Simulation summary

At the r2SCAN molecular dynamics level, one impact of a neutral 50 eV Ar atom on bare W(110) surface (impact at 55° to the surface normal on a slab at 0 K, incoming line at perpendicular distances of 1.26 and 1.01 Å from two uppermost W atoms) (remark: not checked against measurements; one trajectory, not a mean) shows a number of the slab's bonds left broken of 0.00.